Task: estimate the PET-MAD-S 1.6 (machine-learned potential) result for ZrNb2N3 [P-3m1] (at 8 GPa).
Answer: V/N 10.9 A^3/atom

Task: estimate the LDA (VWN) result for alpha-HgI2 (+2.4% biaxial strain in the (001) plane, other dimensions held).
Answer: computed bandgap 0.88 eV
Experiment gives unstrained HgI2 (tetragonal, P42/nmc) a band gap of 2.13 eV (298 K).

Task: estimate the PET-MAD-S 1.6 (machine-learned potential) result for Ni2AuSn [Cmcm] (-1.2% biaxial strain in the (001) plane).
Answer: V/N 14.3 A^3/atom

Task: estimate the DFT (PBE) result for a sheet of PbO.
Answer: conduction band minimum below the vacuum level 1.94 eV